YThRu2 [Pm-3m], (100) surface by r²SCAN+rVV10 → surface energy 1.6 J/m2
CsLa₂Pa₂As₅ [No. 166], (0001) surface by DFT (PBE) → surface energy 0.3 J/m2
LaAlN2 [P3121], (11-22) surface by r²SCAN+rVV10 → surface energy 2.0 J/m2
LaAuO₂ [No. 166], (01-12) surface by r²SCAN+rVV10 → surface energy 0.7 J/m2
Ti₂Fe₃OsSi₂ [No. 160], (11-20) surface, ISPIN = 1 by DFT (r2SCAN) → surface energy 2.9 J/m2
PdPb2 [Fm-3m], (311) surface by r²SCAN+rVV10 → surface energy 0.8 J/m2
IrPtBe₂ [No. 225], (311) surface by DFT (PBE) → surface energy 2.7 J/m2
Mg₂AlTeI₅ [No. 8], (010) surface by r²SCAN+rVV10 → surface energy 0.1 J/m2
PtBe₅ [No. 216], (211) surface by r²SCAN+rVV10 (remark: may be polar) → surface energy 2.6 J/m2
YRh₃B₂ [No. 191], (20-21) surface by r²SCAN+rVV10 → surface energy 2.3 J/m2
ordered W₀.₂₅Mo₁.₇₅N₃ [No. 8], (100) surface by DFT (r2SCAN) → surface energy 2.7 J/m2
Rb₂Zr₁₁NbTe₈ [No. 65], (001) surface by DFT (r2SCAN) → surface energy 0.2 J/m2
Rh2Pt3Ga [C2/m], (001) surface by DFT (r2SCAN) → surface energy 1.3 J/m2
B19 MoIr [No. 51], (100) surface by DFT (r2SCAN) → surface energy 2.7 J/m2
LiBaPdGe [No. 11], (001) surface by DFT (PBE) → surface energy 0.4 J/m2
LiYPtPb [F-43m], (210) surface by DFT (r2SCAN) → surface energy 1.0 J/m2